Cu (Fm-3m), interstitial B paired with W substituting for Cu, 108-atom host supercell
functional: r2SCAN meta-GGA
remark: not checked against measurements; the lone B has another site of nearly the same energy; only an order of magnitude, with no vibrational entropy
equilibrium log₁₀[c<sub>pair</sub>/(c<sub>1</sub> c<sub>2</sub>)] in dilute solution at 100 °C (c<sub>1</sub> and c<sub>2</sub> for unpaired atoms, all concentrations per host atom): 8.7
equilibrium log₁₀[c<sub>pair</sub>/(c<sub>1</sub> c<sub>2</sub>)] in dilute solution at 400 °C (c<sub>1</sub> and c<sub>2</sub> for unpaired atoms, all concentrations per host atom): 5.3